Simulation summary

Ca2YNbO6 (space group C2/m)
functional: HSE06 hybrid DFT
calculated E_g (direct): 4.81 eV
calculated energy gap including spin-orbit interaction: 4.80 eV

Eu(NH3)2(BH4)2 (space group Pbcn)
functional: HSE06 hybrid DFT
calculated E_g (direct): 3.43 eV

NpNb2O8 (space group C2/m)
functional: HSE06 hybrid DFT
calculated E_g (direct): 3.66 eV

K2NpSe3 (space group C2/m)
functional: HSE06 hybrid DFT
calculated E_g (direct): 2.52 eV

NaTaS3 (space group C2/c)
functional: HSE06 hybrid DFT
calculated E_g (direct): 2.25 eV
calculated energy gap including spin-orbit interaction: 2.19 eV
calculated min. direct gap (incl. SOC): 2.24 eV

samarium tantalate (SmTaO4) (space group P2/c)
functional: HSE06 hybrid DFT
remark: 4f levels left out
calculated E_g (direct): 6.04 eV
calculated energy gap including spin-orbit interaction: 5.58 eV
calculated min. direct gap (incl. SOC): 5.99 eV
expt.: SmTaO4 (C2/c): optical gap = 3.68 eV (diffuse reflectance)

K2Cd(SeCN)4·2H2O (space group C2/c)
functional: HSE06 hybrid DFT
calculated E_g (direct): 4.00 eV
calculated energy gap including spin-orbit interaction: 3.99 eV

Cd3Zn2TeSe4 (space group Imm2)
functional: GW (G0W0@r2SCAN)
calculated E_g (direct): 1.55 eV
quasiparticle weight at the valence band maximum: 0.77
Z(CBM): 0.80
calculated energy gap including spin-orbit interaction: 1.49 eV
calculated min. direct gap (incl. SOC): 1.49 eV

RbPbBiO3 (space group P2_1/m)
functional: HSE06 hybrid DFT
calculated E_g (direct): 3.06 eV
calculated energy gap including spin-orbit interaction: 2.32 eV
calculated min. direct gap (incl. SOC): 2.92 eV

CoV3Sb2(PO4)6 (space group P1)
functional: r2SCAN+U
calculated E_g (direct): 0.31 eV
calculated energy gap including spin-orbit interaction: 0.29 eV

Rb3Na3CrBr8 (space group C2/m)
functional: HSE06 hybrid DFT
calculated E_g (direct): 3.04 eV

PrSiBO5 (space group P31)
functional: HSE06 hybrid DFT
remark: 4f levels left out
calculated E_g (direct): 7.23 eV